| Crystal | Space group | Case | Theory | Remark | Result |
|---|---|---|---|---|---|
| H-covered Si$_{0.5}$Ge$_{0.5}$(001)-2×1 | - | reaction H* + H* → H2(g) (recombinative desorption) at neighbouring atoms of two dimers in one row (Si-H and Si-H), A = 2.46 nm² per surface cell | RPBE//r²SCAN+rVV10 | r2SCAN+rVV10 missed its lab check on barriers; one random arrangement of the alloy | activation barrier 2.15 eV; reverse barrier (from the adsorbed products) 0.01 eV; overall barrier (largest rise from any state to a later one, desorption included) 2.15 eV |
| the aqueous cleavage of the Si-O bond of Si(CH2Cl)(OH)2-OSiH3 (a cluster model of a low-k film or a silane's monolayer) by OH⁻ | - | 3 further explicit waters, etchant at 1 mol/L, associative path | PBE0-D3(BJ)/SMD//B3LYP-D4 | this method missed its lab check | Gibbs energy barrier at 25 °C (largest rise from the reactants or any minimum reached first) 59.6 kJ/mol; log10 of the Eyring rate per bond in s⁻¹ (25 °C, 1 mol/L of etchant) 2.3 |
| Ru(EtCp)(dmpd) adsorbed on Ru(10-15) | - | dmpd: 2,4-dimethylpentadienyl | rev-vdW-DF2 | - | zero-point energy change on adsorption -0.12 eV; net Bader charge on the adsorbate -0.26 e; work function change on adsorption (one adsorbate per 1.69 nm²) -0.93 eV; highest harmonic wavenumber of the adsorbate 3146 cm-1 |
| amorphous mixed oxide of indium, gallium and zinc in the atomic proportions 10:1:1 | - | O atom (bonded to 3 In and 1 Zn; 2.75 Å from the defect) at an O vacancy holding two H (charge +2; as one H on metal and a hydroxyl; the missing O was bonded to 3 In and 1 Zn; nearest metals In at 1.9 Å, In at 2.3 Å, Zn at 2.6 Å, In at 2.8 Å and In at 3.4 Å) | r2SCAN meta-GGA | such values missed their lab check; a learned potential made the glass | quadrupole coupling C_Q of ¹⁷O 2.43 MHz; field-gradient asymmetry η 0.39 |
| complexation equilibrium [Co(H$_2$O)$_6$]²⁺ + CN⁻ ⇌ [Co(CN)(H$_2$O)$_5$]⁺ + H$_2$O in water | - | ligand, in any protonation state: cyanide | r²SCAN-D4/SMD//B3LYP-D4 with no outer waters | the same calculation in ωB97M-V/SMD missed its lab check; the method's mean absolute error on like measurements is 8.8 log units | log10 of the binding constant at 25 °C 11.8 |
| reconstructed fluorinated wurtzite ZnO(10-10) surface bearing F, after adsorption of 3.0 HF molecules per nm² | - | removal of one surface atom as H2O(g), surface area of 1.34 nm² per cell | rev-vdW-DF2//r²SCAN+rVV10 | not checked against measurements; a rebuilt layer, which a real surface needn't reach; an upper bound | removal energy (at the easiest site found, with any ligands taken from the surface) 2.00 eV |
| Ge–Si bond cleavage in GeH(OH)$_2$-SiH$_3$ (a cluster model of SiGe) by F⁻ in aqueous solution | - | 1 M etchant, 3 more waters treated explicitly, associative channel | ωB97M-V/SMD//B3LYP-D4 | this method missed its lab check; ωB97M-V's barriers for Ge and SiGe are far above those from measured etch rates | Gibbs energy barrier at 25 °C (largest rise from the reactants or any minimum reached first) 131.1 kJ/mol; log10 of the Eyring rate per bond in s⁻¹ (25 °C, 1 mol/L of etchant) -10.2; log10 of the second-order Eyring rate constant per bond in L mol⁻¹ s⁻¹ (25 °C, dilute limit) -10.2 |
| CH$_3$NCH$_2$* on the Mo/N-terminated β-Mo$_2$N(001) surface | - | - | detailed balance with unit sticking on RPBE//rev-vdW-DF2 | the same calculation in rev-vdW-DF2 missed its lab check on binding energies | log10 of the desorption rate constant in s⁻¹ (200 °C) 4.6; log10 of the desorption rate constant in s⁻¹ (300 °C) 6.9; log10 of the desorption rate constant in s⁻¹ (400 °C) 8.5 |
| reaction HMe-amd* → Me-amd* + H* on Si-terminated CoSi2(111) | - | HMe-amd: N,N'-dimethylacetamidine, Me-amd: N,N'-dimethylacetamidinate | RPBE//rev-vdW-DF2 | not checked against measurements | reaction energy (each species adsorbed separately) -0.05 eV |
| SiH$_2$CH$_3$* decomposition to CH$_3$* + SiH$_2$* on an Si-terminated IrSi(011) slab with axes labelled so that b < a < c | - | - | RPBE//rev-vdW-DF2 | - | activation barrier from the adsorbed reactant 0.93 eV |
| amorphous mixed oxide of indium, gallium and zinc in the atomic proportions 1:3:6 | - | Zn atom (bonded to 4 O; 2.97 Å from the defect) at an O vacancy holding two H (charge +2; as one H on metal and a hydroxyl; the missing O was bonded to 1 In, 1 Ga and 2 Zn; nearest metals Ga at 1.9 Å, Zn at 2.0 Å, Zn at 2.2 Å, In at 3.1 Å and Ga at 3.5 Å) | HSE06 on r²SCAN geometries | such values missed their lab check; a learned potential made the glass; the sign means little, as η is near 1 | quadrupole coupling C_Q of ⁶⁷Zn 27.9 MHz |
| H-passivated 4H-SiC(0001) | - | reaction Al(CH3)3(g) + H* → Al(CH3)2* + CH4(g) (exchange with a surface group; the two bonds swap partners) at a surface Si atom, A = 0.98 nm² per surface cell | ωB97M-V//r²SCAN+rVV10 | not checked against measurements | adsorption energy before reaction (negative if bound) -0.46 eV; reaction energy (from the separated reactants to the separated products) -0.29 eV; reaction energy (from the separated reactants to the adsorbed products, before desorption) -0.46 eV; desorption energy of the gaseous product 0.17 eV |
| HZO | Pc | Al–H defect pair ($\mathrm{Al_{Zr}}$–$\mathrm{H_{i}}$), polar orthorhombic phase, Hf and Zr in alternate (001) planes, charge -2, C1 symmetry, local vibrational mode: the 3rd highest of 3 | HSE06 at r²SCAN's lattice | - | harmonic wavenumber (96-site cell, one k-point) 1131 cm-1 |
| wurtzite AlN with 4.17% Ca and 2.08% Ta on the cation sublattice | - | cell relaxed to zero stress, single Al$_{45}$Ca$_2$TaN$_{48}$ SQS, all units switched together via the layered hexagonal phase | r2SCAN meta-GGA | the same calculation in r2SCAN+rVV10 missed its lab check; real films switch at far lower fields | intrinsic coercive field from the path's steepest slope (forward) 28.6 MV/cm; intrinsic coercive field from the path's steepest slope (backward) 28.7 MV/cm |
| clean InP(110) | - | C atom (bonded to 3 H and C) of intact adsorbed EtOH, coverage = 0.68/nm2 | r²SCAN ΔSCF on r²SCAN+rVV10 geometries | its lab check passed, but had no case like this | core-level C 1s binding energy (from the vacuum level of the adsorbate-free surface, calibrated to one measured line) 290.25 eV |
| copper | Fm-3m | isolated [100] nanowire with a diameter of 0.61 nm, made, 9 atoms/cell, 300 K, I ∥ wire axis, site-projected within atomic spheres | r2SCAN meta-GGA | - | share of the ballistic conductance (on the undercoordinated atoms) 86.0 % |
| the gas-phase dissociative ionization e⁻ + Hacnac → acnac + H⁺ + 2 e⁻ | - | parent molecule: 4-methylamino-3-penten-2-one, acnac: the neutral radical of the 4-methylamino-3-penten-2-onato ligand | r²SCAN-D4//ωB97X-D3(BJ) | - | thermochemical threshold energy at 0 K 17.56 eV |
| a-HfO$_2$ slab with 6.7 surface OH per nm² | - | reaction O-[C3H9Si]* + Hf(NMe2)4 → O-Hf(NMe2)3* + [C3H9Si]NMe2 (Hf(NMe2)4 = tetrakis(dimethylamido)hafnium) at a full inhibitor layer of hexamethyldisilazane (bound by SiMe3(NHSiMe3) + H* → SiC3H9* + SiC3H11N; 2.5 per nm²), less one molecule per cell,, 1.19 nm² supercell, gas pressure 10 Pa | transition-state theory on HSE06-D3(BJ)//r²SCAN+rVV10 | not checked against measurements; from a constrained structure, not a true saddle; one patch of a glass that a learned potential made; other bonds change too; with estimated vibrations | log10 of the net rate per site in s⁻¹, ignoring competing reactions (150 °C) -7.7; log10 of the net rate per site in s⁻¹, ignoring competing reactions (250 °C) -7.7; log10 of the net rate per site in s⁻¹, ignoring competing reactions (350 °C) -7.7 |
| low-density a-InGaZnO$_4$ model with ρ = 5.53 g·cm⁻³ | - | O atom (bonded to 1 In, 1 Ga and 1 Zn; 2.84 Å from the defect) at an O vacancy (charge 0; the missing O was bonded to 3 In and 1 Ga; nearest metals In at 1.5 Å, Ga at 1.8 Å, In at 2.6 Å, In at 2.7 Å and Ga at 3.2 Å) | HSE06 on r²SCAN geometries | such values missed their lab check; a learned potential made the glass; includes a lasting rearrangement of the glass | quadrupole coupling C_Q of ¹⁷O 5.13 MHz |
| a regular Ge-Ge bond near the interface of GeO2 on Ge(001) | - | 1.1 Å into the Ge from interface 1, total charge +1, reaction: Ge-H-Ge → Ge-Ge + H on a nearby anion | r²SCAN + transition-state theory with a kT/h prefactor | one path at one site in one model; more than one step, with one saddle converged; not checked against measurements | log10 of the zero-point-corrected forward rate per second (at 125 °C) 0.5; log10 of the zero-point-corrected forward rate per second (at 400 °C) 5.8 |
| a free-standing (001) film of 10 cation layers cut from rutile (P42/mnm) TiO2 | - | at +2% biaxial strain, bare | one-shot HSE06 on r²SCAN+rVV10 orbitals and geometries | not checked against measurements; the k-mesh can miss a band edge | ionisation energy (face with the higher vacuum level) 6.95 eV; ionisation energy (face with the lower vacuum level) 6.90 eV |
| a shorted capacitor of tetragonal (P4mm) BaTiO3 (001) between IrO2-ended SrIrO3(001) electrodes | - | 17 cation planes thick, ending in BaO, cubic perovskite SrIrO3 strained to fit the film, abrupt single-domain model | r²SCAN+rVV10 | not checked against measurements; a band edge is near the Fermi level in r2SCAN+rVV10, so carriers may spill into the film | out-of-plane electric field in the film (negative if it opposes the polarization) -2.5 MV/cm |
| corundum (alumina) | - | Fe-for-Al substitution, charge -2, spin 3/2, about C3 symmetry, nucleus: O with 4 Al at 1.85 to 1.97 Å, 3.23 Å from the atom with the most spin, mean of 3 alike | HSE06 hybrid DFT | - | isotropic ¹⁷O hyperfine coupling a -0.28 MHz; axial ¹⁷O hyperfine coupling b (A∥ = a + 2b) -0.38 MHz; quadrupole coupling eQVzz/h of ¹⁷O 2.32 MHz; field-gradient asymmetry η 0.43; net spin on the atom (in its Voronoi cell) 0.003 electrons; net p spin on the atom (in its PAW sphere) 0.001 electrons |
| parallel-plate capacitor of wurtzite-type AlN(0001) with both Ni(110) plates grounded | - | t$_{FE}$ = 8 cation layers, Ni (FCC) strained to match the FE, single domain, abrupt metal/FE interfaces | LDA on r²SCAN+rVV10 geometries | the same calculation in HSE06 missed its lab check | electron barrier (interface that the polarization points away from) 2.97 eV; electron barrier (interface that the polarization points toward) 2.43 eV; hole barrier (interface that the polarization points away from) 1.33 eV; hole barrier (interface that the polarization points toward) 1.87 eV |